| compound | symmetry | case | theory | result |
|---|---|---|---|---|
| orthorhombic Ga1 Hf3 N1 | Cmcm | - | rMS-RPBEl | D(E) averaged from about 0.4 eV below to about 0.4 eV above EF 0.502 states/eV per atom |
| tetragonal Ba1 Bi2 Pd4 | P4₂/mnm | - | LDA | D(E) averaged from about 0.4 eV below to about 0.4 eV above EF 0.574 states/eV per atom |
| Fe3Sn | P63/mmc | Zn substituting for Sn, 1 in 6 | mBEEF | D(E) averaged from about 0.4 eV below to about 0.4 eV above EF 0.551 states/eV per atom; spin polarisation of the electronic states near the Fermi level -27.61 %; total magnetization of the cell 44.59 Bohr magnetons; largest atomic spin magnetic moment 2.560 Bohr magnetons |
| rhombohedral Pt1 Te1 | R3̄m | Ru(Pt) defect, 1 in every 14 substituted | HSE06 | D(E) averaged from about 0.4 eV below to about 0.4 eV above EF 0.406 states/eV per atom |
| rhombohedral Ba1 Cu1 Ir1 Rh1 | R3m | V(Cu)⁰ defect, 32 atoms per supercell | PBEsol | D(E) averaged from about 0.4 eV below to about 0.4 eV above EF 0.890 states/eV per atom; spin polarisation of the electronic states near the Fermi level -7.98 %; largest atomic spin magnetic moment 0.364 Bohr magnetons |
| orthorhombic Au1 La5 Ru2 | Fmmm | - | r²SCAN | D(E) averaged from about 0.4 eV below to about 0.4 eV above EF 0.887 states/eV per atom |
| trigonal Mg1 Rh2 Si2 Zn3 | P3m1 | As(Si) defect (site 1 of 2), 1 in every 8 substituted | r²SCAN | D(E) averaged from about 0.4 eV below to about 0.4 eV above EF 0.176 states/eV per atom |
| orthorhombic Ba4 Cu1 Pt7 | Cmm2 | pair in the close arrangement | PBEsol | D(E) averaged from about 0.4 eV below to about 0.4 eV above EF 0.458 states/eV per atom; binding energy Eb of the defect pair (negative for attraction) 0.094 eV |
| cubic Co1 Mo3 | Pm3̄n | - | BLYP | D(E) averaged from about 0.4 eV below to about 0.4 eV above EF 1.197 states/eV per atom; spin polarisation of the electronic states near the Fermi level -14.26 %; largest atomic spin magnetic moment 0.906 Bohr magnetons |
| trigonal Al2 Ni2 Zn1 | P3̄m1 | V(Ni)⁰ defect, 30 atoms per supercell | SCAN+rVV10 | D(E) averaged from about 0.4 eV below to about 0.4 eV above EF 0.404 states/eV per atom |
| tetragonal B1 C3 Sc3 | P4/mmm | V(Sc)⁰ defect (6-fold site), 28 atoms per supercell | HSE03 | D(E) averaged from about 0.4 eV below to about 0.4 eV above EF 0.163 states/eV per atom |
| tetragonal Se1 Ta2 | P4/nmm | Cl(Se) defect, 1 in every 8 substituted | LDA | D(E) averaged from about 0.4 eV below to about 0.4 eV above EF 0.641 states/eV per atom |
| rhombohedral Cu1 Ga1 Pd2 Sc4 | R3̄m | - | optB88-vdW | D(E) averaged from about 0.4 eV below to about 0.4 eV above EF 0.732 states/eV per atom |
| orthorhombic Nb13 Ti3 | Amm2 | Sn(Nb) defect (site 3 of 7), 1 in every 26 substituted | r2SCAN+SOC | D(E) averaged from about 0.4 eV below to about 0.4 eV above EF 1.322 states/eV per atom |
| tetragonal Ga1 La2 Ni4 Si3 | P4̄m2 | Ga(Si)⁰ defect (4-fold site), 30 atoms per supercell | TM | D(E) averaged from about 0.4 eV below to about 0.4 eV above EF 0.740 states/eV per atom |
| orthorhombic Cu2 La2 O5 | Pbam | Y(La) defect, 1 in every 8 substituted | vdW-DF3-opt2 | D(E) averaged from about 0.4 eV below to about 0.4 eV above EF 0.247 states/eV per atom |
| D019 Ni₃In | - | Pb(In) defect, 1 in every 6 substituted | r2SCAN+rVV10 | D(E) averaged from about 0.4 eV below to about 0.4 eV above EF 0.854 states/eV per atom; spin polarisation of the electronic states near the Fermi level -35.80 %; largest atomic spin magnetic moment 0.269 Bohr magnetons |
| monoclinic C1 Ge5 Si2 | Pm | - | r2SCAN+SOC | D(E) averaged from about 0.4 eV below to about 0.4 eV above EF 0.089 states/eV per atom |
| tetragonal Ag3 Al1 Ca2 Ga4 | P4̄m2 | V(Ca)⁰ defect, 30 atoms per supercell | HSE06 | D(E) averaged from about 0.4 eV below to about 0.4 eV above EF 0.390 states/eV per atom |
| 6R-tantalum disulphide | R3m | - | r2SCAN+SOC | D(E) averaged from about 0.4 eV below to about 0.4 eV above EF 0.495 states/eV per atom |
| tetragonal Ni2 Pd9 Te1 | P4/mmm | Te(Pd)⁰ defect (site 4 of 4), 24 atoms per supercell | LDA | D(E) averaged from about 0.4 eV below to about 0.4 eV above EF 1.297 states/eV per atom; spin polarisation of the electronic states near the Fermi level -17.14 %; largest atomic spin magnetic moment 0.540 Bohr magnetons |
| orthorhombic Cr1 Ni1 P2 Sr1 | F222 | - | TM | D(E) averaged from about 0.4 eV below to about 0.4 eV above EF 0.655 states/eV per atom |
| orthorhombic Mo1 Te8 Ti1 W2 | Pmm2 | Bi(Ti) defect, 1 in every 4 substituted | r2SCAN+rVV10 | D(E) averaged from about 0.4 eV below to about 0.4 eV above EF 0.366 states/eV per atom |
| tetragonal Ca1 P1 Pd2 Si1 | I4mm | V(Si)⁰ defect, 25 atoms per supercell | TM | D(E) averaged from about 0.4 eV below to about 0.4 eV above EF 0.441 states/eV per atom |